Within r2SCAN, In2ScB2N5 (R3m) is found to have a volumetric mass density of 5.312 g/cm³, a nearest-neighbor distance averaged over all atoms of 1.804 Å, a unit-cell parameter a of 3.170 Å, a unit-cell edge length c of 39.47 Å and a mean distance d_avg of the 4 nearest atoms from the Sc site of 2.034 Å.
Within LDA, CaCoNiGe2 (I-4m2) is found to have a theoretical Eg of 0.00 eV.